Calculated properties

crystal  system  theory  remark  core-level C 1s binding-energy shift (relative to C bonded to 4 C in gaseous tBuCOOH) [eV]
dried amorphous SiO2, with strained, exposed Si and 1.4 free OH per nm²  C atom (bonded to 4 C) of intact adsorbed tBuCOOH, coverage 0.69 per nm²  HSE06 ΔSCF on r2SCAN+rVV10 geometries  not checked against measurements; one small patch, and a learned potential made the glass; the surface is metastable, as it has a lower form; at best metastable, as a reacted form is lower  0.77